Simulation summary

With RPBE//rev-vdW-DF2, we obtain for SiCl2F adsorbed on Si-terminated hexagonal MoSi2(10-11) (remark: the same calculation in rev-vdW-DF2 missed its lab check) a formation energy ΔEf with respect to gaseous HF, SiH₄, HCl and H₂ of -2.42 eV. Calculations on shear displacement of 1/3[21̄1̄0] across the (0001) slip plane in Zr (P6₃/mmc, no. 194) with r2SCAN yield a magnitude of the slip displacement vector of 3.245 Å. With rev-vdW-DF2//r2SCAN+rVV10, we obtain for the reaction O-H* + Hf(NMe2)4 → O-Hf(NMe2)3* + HNMe2 (first ligand exchange) on GaN(0001), with OH on three in four of the top Ga atoms and H2O on the rest (1.05 nm² surface cell) (remark: r2SCAN+rVV10 missed its lab check on barriers; a barrierless path may exist; a lower path may exist; other bonds change too; the polar slab has an unscreened field) a reverse activation barrier measured from the adsorbed final state of 1.48 eV. With r2SCAN + T-matrix and Boltzmann transport, we obtain for interstitial F in wurtzite ZnO (P63mc) (charge -1, no free-carrier scattering, 1e20 defects/cm³, 300 K, relaxation-time approximation) (remark: this method missed its lab check on dopants that give free carriers; the defect's scattering is probably a little low) a phonon frequency f_50 at 50% of the accumulated κph of 2.0 THz and a MFP at the 50% point of the phonon thermal conductivity accumulation function of 120 nm. Calculations on the etch step (*O)2SiF2 + HF(g) + H2O(g) → (*O)SiF3 + *OH + H2O(g) (HF breaking the Si-O back bond, with H2O as the proton's relay) on α-quartz SiO₂(0001) with 9.7 OH per nm², all in geminal Si(OH)2 pairs (1.44 nm² surface cell) with HSE06-D3(BJ)//r2SCAN+rVV10 (remark: not checked against measurements; a better way to the gas may need less) yield a product desorption energy of 0.60 eV. With PBEsol on HSE06 geometries, we obtain for the vacancy–vacancy complex (V_{O}–V_{Zr}) in monoclinic ZrO₂ (charge -3, spin 1/2, on the O site with 3 Zr at a mean 2.09 Å, about C1 symmetry, nucleus: O with 4 Zr at 2.12 to 2.28 Å, 4.93 Å from the atom with the most spin) (remark: the sign means little, as η is near 1) a ¹⁷O nuclear quadrupole coupling e²Qq/h of -0.78 MHz. Calculations on the etch step *AgBr + *Br → AgBr2(g) (the Ag is an adatom, and takes Br from the terrace) on Ag(111) with a terrace Br coverage of 3.5 nm⁻² (1.15 nm² surface cell) with RPBE//r2SCAN+rVV10 (remark: not checked against measurements; another form of the site takes a further ligand with no barrier) yield a surface reaction energy before product desorption of -0.03 eV and a reaction energy to the adsorbed product in its lowest form found of -0.42 eV. Calculations on the reaction Zn(N2H4)* + 2 Cl* → Zn vacancy + ZnCl2(N2H4)(g) at a top Zn atom (originally bonded to 4 Cl) on delta-ZnCl₂ (100) (1.82 nm² surface cell) with HSE06-D3(BJ)//r2SCAN+rVV10 (remark: not checked against measurements) yield a desorption energy (E_des) of the etch product of 2.43 eV. Calculations on an O atom (bonded to 2 In and 1 Ga at 1.99 to 2.11 Å) in a-InGaZnO (In:Ga:Zn = 2:1:2) (melt-quench model no. 4, without defects) with r2SCAN with semicore states (remark: such values missed their lab check; a learned potential made the glass) yield a ¹⁷O NMR quadrupolar coupling parameter C_Q of 5.91 MHz. With harmonic transition-state theory on rev-vdW-DF2, we obtain for BC* → B* + C* on the Rh(211) surface (remark: this method missed its lab check on barriers) a log10 of the forward rate constant in s⁻¹ at 200 °C of 7.6, a log10 of the forward rate constant in s⁻¹ at 300 °C of 8.6, a log10 of the forward rate constant in s⁻¹ at 400 °C of 9.2 and a log10 of the backward rate constant in site⁻¹ s⁻¹ at 300 °C and unit coverages of 1.7. With PBEsol, we obtain for cleavage through a sheet of Fe on Co sites in the (0001) plane of Co (P63/mmc) (4.78 Fe per nm² or 1 per 4 primitive cells of the plane, neutral cell, cut between atomic planes 1.98 Å apart) (remark: this method missed its lab check) a change in relaxed work of separation per Fe atom (bulk-to-surface segregation energy, negative if embrittling) of -0.04 eV and a relaxed (W_sep − W_sep,pure)/W_sep,pure of -0.7 %. With ωB97M-V//ωB97X-D3(BJ), we obtain for the reaction GeH(OH)(g) + e⁻ → Ge(OH)⁺(g) + H(g) + 2e⁻ (remark: not checked against measurements) a 0 K thermochemical threshold energy of 9.62 eV. With ωB97X-D3(BJ), we obtain for the pre-reactive complex in the gas-phase reaction of NbCl₅ with HN(CH₃)₂ forming Nb(N(CH₃)₂)Cl₄ and HCl (singlet state) a relative entropy at 298 K and 1 bar (vs. separated reactants) of -175.9 J/(mol K) and a Hirshfeld charge of the first reactant fragment of -0.19 e. With transition-state theory on rev-vdW-DF2//r2SCAN+rVV10, we obtain for the reaction Ru(tmm)(CO)3 → Ru(tmm)(CO)2* + CO (Ru(tmm)(CO)3 = tricarbonyl(trimethylenemethane)ruthenium) at a full inhibitor layer of (dimethylamino)trimethylsilane (bound by SiMe3(NMe2) + H* → SiC3H9* + C2H7N; 3.9 per nm²) on amorphous Ta2O5 with 4.7 OH per nm² (1.27 nm² cell, gas at 10 Pa) (remark: not checked against measurements; from a constrained structure, not a true saddle; one patch of a glass that a learned potential made; the slab has a lower form; with estimated vibrations) an Arrhenius activation energy Ea with the adsorbed state as initial state, T = 250 °C of 6.22 eV, a log10 k_fwd (k_fwd in s⁻¹, adsorbed reactant) at 250 °C of -47.1 and a log10 of the fraction of impinging molecules that react at 250 °C of -61.1. With B2GP-PLYP-D3(BJ)//ωB97X-D3(BJ), we obtain for gaseous MoCl3Br2 (name: dibromotrichloromolybdenum) (remark: not checked against measurements; a ground state's spin is unsure) an adiabatic IE of 8.65 eV. Calculations on a Ga atom (bonded to 3 C, and to 3 Ru of the surface) of intact adsorbed GaMe3 on clean Ru(0001) (θ = 0.99 nm⁻²) with PBEsol ΔSCF on r2SCAN+rVV10 geometries (remark: its lab check passed, but had no case like this; its calibration, in a metal, may not carry over; at best metastable, as a reacted form is lower) yield a Ga 2p3/2 binding energy (referenced to the Fermi level, calibrated to one measured line) of 1116.12 eV. Calculations on a substitutional gallium impurity at the lead site in ordered PbZr₀.₅Ti₀.₅O₃ (R3m, no. 160) (3a site, CN = 9 (O), d_avg = 2.77 Å) with r2SCAN yield a gallium Bader net charge at a total defect charge of +1 of 1.88 e and a gallium Bader net charge at a total defect charge of -1 of 0.74 e. With HSE06, we obtain for hydrogen hopping between interstitial positions in ZnTe (F4̄3m, no. 216) (path: the lowest for long-range travel, charge +1) (remark: a rival form or path lies close; not checked against measurements) a lowest principal value of the migration dipole tensor, P_saddle − ⟨P_ground⟩ with the ground state averaged over its orientations (positive when it dilates the lattice) of -5.2 eV, a middle principal value of the elastic dipole difference between the transition state and the orientational average of the ground state, positive for expansion of -1.0 eV and a highest principal value of the activation elastic dipole tensor (saddle point minus orientation-averaged ground state, positive for expansion) of -1.0 eV. With HSE06 on r2SCAN+rVV10 geometries, we obtain for wurtzite-phase AlN (ε = +3% (biaxial), (0001) film, collective wurtzite-to-wurtzite inversion via the layered-hexagonal geometry) a calculated band gap Eg (at the transition state) of 4.88 eV. Calculations on the reaction CCl₂I₂(g) + e⁻ → CCl₂I⁺(g) + I(g) + 2e⁻ with ωB97M-V//ωB97X-D3(BJ) yield a 0 K thermochemical threshold energy of 9.33 eV. Calculations on an isolated slab with 6 metal-atom layers built from bulk P21/c HfO₂ in the (001) orientation (lateral cell dimensions optimized, as-cut areas used, no adsorbates) with r2SCAN+rVV10 (remark: not checked against measurements) yield an effective co-ordination number of cation layer 1, counting inwards from each face and averaging the two of 4.9, an effective co-ordination number of cation layer 2, counting inwards from each face and averaging the two of 6.2 and an effective co-ordination number of cation layer 3, counting inwards from each face and averaging the two of 6.4. With r2SCAN, we obtain for an O atom (bonded to 1 In and 2 Zn; 3.10 Å from the defect) at an O vacancy holding two H (charge 0; as two H on metals; the missing O was bonded to 2 Ga and 1 Zn; nearest metals Zn at 1.7 Å, Ga at 2.0 Å, Ga at 2.7 Å, Zn at 2.8 Å and Zn at 3.5 Å) in low-density amorphous InGaZnO₄ (5.24 g/cm³) (remark: not checked against measurements; a learned potential made the glass; includes a lasting rearrangement of the glass; with the core hole its sign may differ) an initial-state O 1s core-level binding energy shift relative to the O average in the defect-free film of -0.54 eV and an initial-state O 1s core-level binding energy shift relative to the same atom in the defect-free structure of 0.06 eV. Calculations on the gas-phase reaction BiEt3 + H2O → BiEt2(OH) + C2H6 with transition-state theory on PBE0-D3(BJ) (remark: not checked against measurements; the barrier from the reactants' complex may be much higher) yield a log10(k′/s⁻¹), with k′ the pseudo-first-order rate constant at 100 Pa co-reactant and 200 °C of -13.8, a log10(k′/s⁻¹), with k′ the pseudo-first-order rate constant at 100 Pa co-reactant and 300 °C of -10.9 and a log10(k′/s⁻¹), with k′ the pseudo-first-order rate constant at 100 Pa co-reactant and 400 °C of -8.8. With PBEsol ΔSCF on r2SCAN+rVV10 geometries, we obtain for a C atom (in C2H4; bonded to 2 H and C, and to Si of the surface; one of 2 alike) of reacted C2H4 (inserted into a surface Si-Si bond) on silicon (100) surface (2×1) whose dimers each carry one hydrogen atom and one OH group, with all the groups on the same side of the row (θ = 0.85 nm⁻²) (remark: other products may be lower) a C 1s core-electron binding energy (CEBE) from the adsorbate-free substrate's vacuum level on a scale anchored to one measured line of 288.62 eV.